The reaction Si-O + H2O → Si-OH + H-O of one molecule with one Si-O bond in vitreous MgSiO3 (at a 1.62 Å scissile bond chosen as representative, where the attacked silicon has 4 O ligands and the leaving oxygen binds 1 Si and 2 Mg at 98° and 130° to the bond) was studied in transition-state theory on r2SCAN+rVV10 (remark: not checked against measurements; a learned potential made the glass; other bonds change too; may be several orders of magnitude too high; the search is unsure in glasses with a metal; rough, as the saddle's unstable mode wasn't resolved; the attacked bond doesn't fully break; no tunnelling or back reaction), where its decadic logarithm of the rate in s⁻¹, normalised per bond, with the dissolved molecules in equilibrium with 1 bar of gas at 25 °C equals -34.8.
The reaction Si-O + H2O → Si-OH + H-O of one molecule with one Si-O bond in densified amorphous SiO2 network (at a typical Si–O–Si linkage of 137°, breaking bond 1.62 Å, target Si bonded to 4 O, leaving O to 2 Si) was studied in transition-state theory on r2SCAN+rVV10 (remark: not checked against measurements; the glass is a bond-switching model; other bonds change too; rough, as the saddle's unstable mode wasn't resolved; the attacked bond doesn't fully break; no tunnelling or back reaction), where its decadic logarithm of the rate in s⁻¹, normalised per bond, with the dissolved molecules in equilibrium with 1 bar of gas at 400 °C equals -7.6 and its decadic logarithm of the rate in s⁻¹, normalised per bond, with the dissolved molecules in equilibrium with 1 bar of gas at 900 °C equals -2.3.
The reaction Mg-O + H2O → Mg-OH + H-O of one molecule with one Mg-O bond in vitreous CaMgSi2O6 (at one 1.97 Å bond picked as typical, with the attacked Mg bonded to 6 O, and the leaving O to 1 Si, 1 Mg and 1 Ca at angles of 101° and 129° to the bond) was studied in transition-state theory on r2SCAN+rVV10 (remark: not checked against measurements; a learned potential made the glass; other bonds change too; may be several orders of magnitude too high; the search is unsure in glasses with a metal; the attacked bond doesn't fully break; no tunnelling or back reaction), where its decadic logarithm of the rate in s⁻¹, normalised per bond, with the dissolved molecules in equilibrium with 1 bar of gas at 25 °C equals -9.0.
The reaction Ga-O + H2 → Ga-H + H-O of one molecule with one Ga-O bond in vitreous InGaZnO4 (one site chosen for a low-lying TS, bond length 1.89 Å, attacked Ga neighbors: 5 O, leaving O neighbors: 2 Ga + 1 Zn, angles to the bond: 96°, 149°) was studied in transition-state theory on r2SCAN+rVV10 (remark: not checked against measurements; a learned potential made the glass; other bonds change too; may be several orders of magnitude too high; the search is unsure in glasses with a metal; reducing the cations instead may be far more favourable; the attacked bond doesn't fully break; no tunnelling or back reaction), where its decadic logarithm of the rate in s⁻¹, normalised per bond, with the dissolved molecules in equilibrium with 1 bar of gas at 25 °C equals -11.2.
The reaction Si-O + H2O → Si-OH + H-O of one molecule with one Si-O bond in vitreous HfSiO4 (a single 1.68 Å bond, picked for its low product energy, between the attacked Si (bound to 4 O) and the leaving O (bound to 2 Si, bond angle 130°)) was studied in transition-state theory on r2SCAN+rVV10 (remark: not checked against measurements; a learned potential made the glass; other bonds change too; may be several orders of magnitude too high; the search is unsure in glasses with a metal; no tunnelling or back reaction), where its decadic logarithm of the rate in s⁻¹, normalised per bond, with the dissolved molecules in equilibrium with 1 bar of gas at 25 °C equals -38.8.
Within transition-state theory on r2SCAN+rVV10, the reaction Al-O + NH3 → Al-NH2 + H-O of one molecule with one Al-O bond in vitreous HfAl2O5 (at a 1.79 Å scissile bond chosen as representative, where the attacked aluminum has 4 O ligands and the leaving oxygen binds 1 Al and 2 Hf at 120° and 128° to the bond) (remark: not checked against measurements; a learned potential made the glass; other bonds change too; may be several orders of magnitude too high; the search is unsure in glasses with a metal; rough, as the saddle's unstable mode wasn't resolved; the attacked bond doesn't fully break; a higher saddle may lie on the way; no tunnelling or back reaction) is found to have a decadic logarithm of the rate in s⁻¹, normalised per bond, with the dissolved molecules in equilibrium with 1 bar of gas at 25 °C of -40.6.
Within transition-state theory on r2SCAN+rVV10, the reaction In-O + H2O → In-OH + H-O of one molecule with one In-O bond in amorphous In2O3 (at one 2.07 Å bond picked for a low transition state and for a low product, with the attacked In bonded to 5 O, and the leaving O to 3 In at angles of 90° and 143° to the bond) (remark: not checked against measurements; a learned potential made the glass; other bonds change too; the search is unsure in glasses with a metal; rough, as the saddle's unstable mode wasn't resolved; the attacked bond doesn't fully break; a higher saddle may lie on the way; no tunnelling or back reaction) is found to have a decadic logarithm of the rate in s⁻¹, normalised per bond, with the dissolved molecules in equilibrium with 1 bar of gas at 400 °C of 1.9 and a decadic logarithm of the rate in s⁻¹, normalised per bond, with the dissolved molecules in equilibrium with 1 bar of gas at 900 °C of 2.8.
Within transition-state theory on r2SCAN+rVV10, the reaction Si-Si + H2O → Si-OH + H-Si of one molecule with one Si-Si bond in a-Si:H supercell of composition H12Si108 (hydrogen atomic fraction 10%) (at a 2.37 Å bond chosen as representative, where the Si under attack is bound to 4 Si and the departing Si to 4 Si, the latter's back bonds at 90°, 96° and 116° to the bond) (remark: not checked against measurements; a learned potential made the glass; some cells of the glass have a lower form; may be several orders of magnitude too high; the highest of 2 saddles; a higher saddle may lie on the way; no tunnelling or back reaction) is found to have a decadic logarithm of the rate in s⁻¹, normalised per bond, with the dissolved molecules in equilibrium with 1 bar of gas at 25 °C of -40.3.
Within transition-state theory on r2SCAN+rVV10, the reaction Si-C + NH3 → Si-NH2 + H-C of one molecule with one Si-C bond in amorphous SiOCN with 11% H (modelled as Si40O40N18C10H14) (at one 1.98 Å bond picked for a low transition state and for a low product, with the attacked Si bonded to 2 O, 1 N and 1 C, and the leaving C to 2 H and 2 Si at angles of 97°, 109° and 140° to the bond) (remark: not checked against measurements; the glass is a bond-switching model; other bonds change too; rough, as the saddle's unstable mode wasn't resolved; no tunnelling or back reaction) is found to have a decadic logarithm of the rate in s⁻¹, normalised per bond, with the dissolved molecules in equilibrium with 1 bar of gas at 400 °C of 2.7 and a decadic logarithm of the rate in s⁻¹, normalised per bond, with the dissolved molecules in equilibrium with 1 bar of gas at 900 °C of 3.8.
Within transition-state theory on r2SCAN+rVV10, the reaction Zr-O + H2O → Zr-OH + H-O of one molecule with one Zr-O bond in vitreous Zr2Al2O7 (one typical bond, r = 2.06 Å, θ(Zr–O–Zr) = 111°/121° to it, nearest neighbors of attacked Zr: 8 O, of leaving O: 3 Zr) (remark: not checked against measurements; a learned potential made the glass; other bonds change too; the search is unsure in glasses with a metal; the highest of 2 saddles; rough, as the saddle's unstable mode wasn't resolved; the attacked bond doesn't fully break; a higher saddle may lie on the way; no tunnelling or back reaction) is found to have a decadic logarithm of the rate in s⁻¹, normalised per bond, with the dissolved molecules in equilibrium with 1 bar of gas at 400 °C of -10.3 and a decadic logarithm of the rate in s⁻¹, normalised per bond, with the dissolved molecules in equilibrium with 1 bar of gas at 900 °C of -3.8.
The reaction Si-O + H2O → Si-OH + H-O of one molecule with one Si-O bond in amorphous ZrSiO4 (at one 1.64 Å bond picked for a low transition state, with the attacked Si bonded to 4 O, and the leaving O to 1 Si and 2 Zr at angles of 100° and 137° to the bond) was studied in transition-state theory on r2SCAN+rVV10 (remark: not checked against measurements; a learned potential made the glass; other bonds change too; may be several orders of magnitude too high; the search is unsure in glasses with a metal; the highest of 2 saddles; the attacked bond doesn't fully break; no tunnelling or back reaction), where its decadic logarithm of the rate in s⁻¹, normalised per bond, with the dissolved molecules in equilibrium with 1 bar of gas at 25 °C equals -5.7.
The reaction Al-O + H2O → Al-OH + H-O of one molecule with one Al-O bond in amorphous Al2O3 (at one 1.79 Å bond picked as typical, with the attacked Al bonded to 4 O, and the leaving O to 3 Al at angles of 125° and 134° to the bond) was studied in transition-state theory on r2SCAN+rVV10 (remark: not checked against measurements; a learned potential made the glass; other bonds change too; the search is unsure in glasses with a metal; the attacked bond doesn't fully break; no tunnelling or back reaction), where its decadic logarithm of the rate in s⁻¹, normalised per bond, with the dissolved molecules in equilibrium with 1 bar of gas at 400 °C equals -12.6 and its decadic logarithm of the rate in s⁻¹, normalised per bond, with the dissolved molecules in equilibrium with 1 bar of gas at 900 °C equals -5.3.
Within transition-state theory on r2SCAN+rVV10, the reaction Si-O + H2O → Si-OH + H-O of one molecule with one Si-O bond in vitreous Na2Si2O5 (at a 1.63 Å scissile bond chosen as representative, where the attacked silicon has 4 O ligands and the leaving oxygen binds 2 Si and 1 Na at 117° and 122° to the bond) (remark: not checked against measurements; a learned potential made the glass; other bonds change too; may be several orders of magnitude too high; the search is unsure in glasses with a metal; the highest of 2 saddles; rough, as the saddle's unstable mode wasn't resolved; a higher saddle may lie on the way; no tunnelling or back reaction) is found to have a decadic logarithm of the rate in s⁻¹, normalised per bond, with the dissolved molecules in equilibrium with 1 bar of gas at 25 °C of -23.6.
Within transition-state theory on r2SCAN+rVV10, the reaction Si-O + H2O → Si-OH + H-O of one molecule with one Si-O bond in vitreous Al2SiO5 (at one 1.61 Å bond selected for low product energy, attacked Si coordinated by 4 O, leaving O by 1 Si and 1 Al, Si–O–Al angle 113°) (remark: not checked against measurements; a learned potential made the glass; other bonds change too; may be several orders of magnitude too high; the search is unsure in glasses with a metal; the highest of 2 saddles; a higher saddle may lie on the way; no tunnelling or back reaction) is found to have a decadic logarithm of the rate in s⁻¹, normalised per bond, with the dissolved molecules in equilibrium with 1 bar of gas at 25 °C of -18.9.
The reaction Al-O + H2O → Al-OH + H-O of one molecule with one Al-O bond in vitreous MgAl2O4 (one site chosen for a low-lying TS, bond length 1.84 Å, attacked Al neighbors: 5 O, leaving O neighbors: 2 Al + 1 Mg, angles to the bond: 94°, 141°) was studied in transition-state theory on r2SCAN+rVV10 (remark: not checked against measurements; a learned potential made the glass; other bonds change too; may be several orders of magnitude too high; the search is unsure in glasses with a metal; leaves out any barrier to the bond's final parting; no tunnelling or back reaction), where its decadic logarithm of the rate in s⁻¹, normalised per bond, with the dissolved molecules in equilibrium with 1 bar of gas at 25 °C equals 5.5.